TaNbO5 (space group P2/m), P substituting for O (site 2 of 6), 1 in 20 / r2SCAN / total spin moment per cell: 1 μ_B / largest local spin magnetic moment μ_spin: 0.452 μ_B
I2 Li4 Pb1 Se2 (space group P4/mmm), neutral Pb-on-I antisite defect (Pb_I) (8-fold site), supercell size: 36 atoms / PBEsol (remark: doubtful: the moment doesn't fit the electron count, so bands are partly filled on this k-mesh) / total spin moment per cell: 2.862 μ_B / largest local spin magnetic moment μ_spin: 1.554 μ_B